PET-OMAD-S (machine-learned potential) predicts that AlTa3C2 MAX phase has a formation enthalpy of -0.6 eV/atom.
In experiments on La2Al2O6 (R-3c), the formation enthalpy is -3588 kJ/mol (298 K). LDA predicts that AlLaO3 (P3m1, No. 156) (remark: doubtful: it includes the strain energy of another functional's geometry) has a formation enthalpy of -3.1 eV/atom.
PBEsol gives Al2YInN4 (Cm, No. 8) a formation enthalpy of -1.0 eV/atom.
LDA gives Co3IrSi4 (Pm, No. 6) (remark: doubtful: it includes the strain energy of another functional's geometry) a formation enthalpy of -0.7 eV/atom.
PBEsol gives PbGeSi2O8 (C2, No. 5) a formation enthalpy of -1.9 eV/atom.
Experiment gives Ga2O3 (C2/m) a formation enthalpy of -1089.1 kJ/mol (monoclinic, 298 K). LAK gives monoclinic Ga2O3 (remark: doubtful: it includes the strain energy of another functional's geometry) a formation enthalpy of -2.2 eV/atom.
r2SCAN predicts that TiNi2Sb (P63/mmc) (remark: doubtful: it includes the strain energy of another functional's geometry) has a formation enthalpy of -0.4 eV/atom.
PBE predicts that CdPtMn2Sb2 (Pm, No. 6) (remark: doubtful: it includes the strain energy of another functional's geometry) has a formation enthalpy of 0.1 eV/atom.
PBE gives VWS4 (P-6m2, No. 187) (remark: doubtful: it includes the strain energy of another functional's geometry) a formation enthalpy of -0.8 eV/atom.
PBE predicts that InSc5N6 (C2/m, No. 12) (remark: doubtful: it includes the strain energy of another functional's geometry) has a formation enthalpy of -1.5 eV/atom.
PET-OMat-S (machine-learned potential) predicts that Ni2Pd (P-3m1, No. 164) has a formation enthalpy of 0.1 eV/atom.
MACE-MPA-0 (machine-learned potential) gives a sheet of VSSe a formation enthalpy of -0.8 eV/atom.